[r²SCAN ΔSCF on r²SCAN+rVV10 geometries] pristine NiAl(110), surface Ni atom (bonded to 6 Al and 4 Ni, and to Cl of the adsorbate; 0.2 Å below the adsorbate-free surface's top heavy atom; one of 2 alike) beside reacted GeCl4 (split into Cl3Ge (on Al and Ni) and Cl (on Al and Ni)), θ = 1.08 nm⁻² (remark: its lab check passed, but had no case like this; other products may be lower): Ni 2p3/2 binding energy (referenced to the Fermi level, calibrated to one measured line) = 852.45 eV, Ni 2p3/2 core-level shift with respect to the substrate line = -0.42 eV, initial-state contribution to the substrate-referenced nickel 2p3/2 binding-energy shift = -0.37 eV, ΔBE_final(Ni 2p3/2) vs. substrate peak = -0.05 eV
[RPBE ΔSCF on r²SCAN+rVV10 geometries] clean NiSi(010) surface (indexed in Pnma with b as the shortest axis), surface Ni atom (bonded to 4 Si, and to 2 C of the adsorbate; 0.2 Å above the adsorbate-free surface's top heavy atom) beside intact adsorbed pyridine, θ = 0.89 nm⁻² (remark: its lab check passed, but had no case like this; the thin slab distorts; the surface is metastable, as it has a lower form; its calibration, in a metal, may not carry over): Ni 2p3/2 binding energy (referenced to the Fermi level, calibrated to one measured line) = 853.17 eV